First-principles data

Task: estimate the r2SCAN result for monoclinic Co3GeNb3Si2Sn [Pm] (uniaxially strained by -1% along [100]).
Answer: calculated band gap 0.00 eV

Task: estimate the PBEsol result for wurtzite GeSi.
Answer: shear modulus (Hill average) 55.95 GPa, Young's modulus (Hill average) 136.7 GPa and energy relative to the P3m1 structure 6.15 meV/atom

Task: estimate the PET-OMAD-S (machine-learned potential) result for CaHg5 [P6/mmm].
Answer: energy of formation -0.20 eV/atom

Task: estimate the PBE result for a 2D slab of Hf2SSe3 (both in-plane lattice constants changed by +1.5%).
Answer: lowest optical phonon at the zone centre (negative if imaginary) 31.43 cm⁻¹